With LAK on r2SCAN geometries, we obtain for an O atom (bonded to 1 In, 1 Ga and 2 Zn; 3.14 Å from the defect) at an O vacancy holding two H (charge +2; as one H on metal and a hydroxyl; the missing O was bonded to 4 In; nearest metals In at 2.3 Å, In at 2.3 Å, In at 2.3 Å, In at 2.6 Å and Ga at 3.6 Å) in low-density a-InGaZnO$_{4}$ (ρ = 5.53 g/cm³) (remark: such values missed their lab check; a learned potential made the glass) a quadrupole coupling C_Q of ¹⁷O of -3.02 MHz.